Simulation summary

Compound  Method  Remark  log10 of the forward rate coefficient in s⁻¹ per surface site at 200 °C, for unit coverages of the reactants  log10 of the forward rate coefficient in s⁻¹ per surface site at 300 °C, for unit coverages of the reactants  log10 of the forward rate coefficient in s⁻¹ per surface site at 400 °C, for unit coverages of the reactants  log10 of the reverse rate coefficient in s⁻¹ per surface site at 300 °C, for unit coverages of the reacting species
the reaction Rh(Cp)* + H* → Rh* + CpH* on Rh(100)  harmonic transition-state theory on RPBE//rev-vdW-DF2  only an estimate, as no saddle converged  -10.0  -6.1  -3.4  2.3